Calculated properties

## monoclinic HfO2, Co_Hf defect, net spin 4 μB at charge +1 and 5 μB at charge 0, in a metastable form at charge +1
DD-r2SCAN results
remark: the same atoms are lower as another defect; may be a broken-symmetry spin state; such values missed their lab check
vertical luminescence energy for conduction-band electron capture, initial defect charge +1: 4.46 eV